Computed values

Calculations on monoclinic Y<sub>6</sub>Sb<sub>2</sub>As<sub>3</sub>Te (No. 12) with r²SCAN+rVV10 yield an optical dielectric constant (real part, 633 nm) of 9.6 and an Im(ε) at 633 nm of 9.1.